Computed values

At the rev-vdW-DF2 level, Al(N(CH3)2)3 + RuF5 → Al(N(CH3)2)3F + RuF4 (all species adsorbed, RuAl(110), Al/Ru termination) (remark: this method missed its lab check; the barrier may be far too high, as the top wasn't joined to the reactant; no saddle, as the path falls straight to the products; further bonds break past the saddle) shows an Ea along the proposed path (from separately adsorbed reactants) of 0.36 eV.

At the RPBE//rev-vdW-DF2 level, the elementary step H2O* + F* → HF* + OH* on Rh(100) (remark: a lower minimum lies just before the saddle; no saddle was found on the path; the top lies below the separated reactants or products) shows an Ea along the proposed path (from separately adsorbed reactants) of 0.03 eV.